| Formula | Space group | System | Functional | Remark | Surface energy per unit area [J/m^2] |
|---|---|---|---|---|---|
| Cr1 O3 V1 | R3c | (11-20) surface | r2SCAN+U+rVV10 | - | 2.07 |
| Mg2HgS3 | Fdd2 | (132) surface | r2SCAN meta-GGA | - | 0.53 |
| NbBe3 | R-3m | (0001) surface | r2SCAN meta-GGA | - | 2.74 |
| Cd4 S1 Se1 Te2 | I-42m | (103) surface | r2SCAN+rVV10 | - | 0.55 |
| Mg3Nb6O11 | P-3m1 | (10-10) surface | r2SCAN+rVV10 | - | 1.98 |
| Bi3 La1 S6 | P2₁/m | (10-1) surface | r2SCAN+rVV10 | - | 0.44 |
| Bi2 O6 S1 | C2/c | (111) surface | r2SCAN meta-GGA | - | 0.46 |
| Nb4 O12 Sr3 | Im-3 | (100) surface | r2SCAN+rVV10 | - | 1.32 |
| Ba1 Gd1 O2 | R-3m | (10-11) surface | r2SCAN+rVV10 | - | 0.86 |
| Fe6 Ga5 | C2/m | (001) surface | r2SCAN meta-GGA | - | 1.62 |
| Zn8Ge4Si4SbP15 | P1 | (01-2) surface | r2SCAN meta-GGA | - | 0.88 |
| O8 Sn1 Sr6 | Fm-3m | (210) surface | r2SCAN meta-GGA | - | 0.99 |
| Ba6 In7 O16 | I-43d | (100) surface | r2SCAN meta-GGA | - | 0.56 |
| La12 S28 Sn5 | P1 | (100) surface | r2SCAN+rVV10 | - | 0.72 |
| B2 Ge1 Ni5 O10 | Pnma | (010) surface | r2SCAN+U | - | 1.33 |
| As1 Cd1 In1 S1 | R3m | (11-20) surface | r2SCAN meta-GGA | - | 0.49 |
| N1 O1 Zr6 | R-3 | (20-25) surface | r2SCAN meta-GGA | - | 2.04 |
| Cr5 P3 Zr1 | P2₁/m | (21-2) surface | r2SCAN meta-GGA | - | 1.42 |
| La2IrGe2 | C2/m | (20-1) surface | r2SCAN meta-GGA | - | 0.62 |
| Ga15 O32 Pt1 Sn8 | P1 | (010) surface | r2SCAN meta-GGA | may be polar | 0.80 |
| Ge6 Ho1 Mn6 | P6/mmm | (10-10) surface | r2SCAN meta-GGA | - | 1.39 |
| Sb1 Te2 | P-3m1 | (20-21) surface | r2SCAN+rVV10 | perhaps lowered by a distortion | 0.26 |
| ScVB4 | P6/mmm | (10-12) surface | r2SCAN meta-GGA | - | 2.79 |
| Pt5 S4 | P2₁/c | (10-3) surface | r2SCAN+rVV10 | - | 1.02 |